Calculated properties

Task: estimate the PBEsol on HSE06 geometries result for Li on Ga's site next to Ti on Ga's site in β-Ga2O3 (C2/m) (charge +2, spin 3/2, on the Ga site with 4 O at a mean 1.84 Å and the Ga site with 6 O at a mean 2.00 Å, about Cs symmetry, nucleus: Ga with 4 O at 1.82 to 1.89 Å, 3.54 Å from the atom with the most spin, mean of 2 alike) (remark: the ground state is unsure; the isotropic part lacks core polarization).
Answer: isotropic ⁶⁹Ga hyperfine coupling a -23.9 MHz and axial ⁶⁹Ga hyperfine coupling b (A∥ = a + 2b) 0.47 MHz

Task: estimate the r2SCAN meta-GGA result for the C-S pair (interstitial C and S on Ru's site) in Ru (P63/mmc) (96-site supercell, 2.45 Å apart, sharing no host neighbours, C beside 5 Ru).
Answer: displacement of S off the lattice site 0.65 Å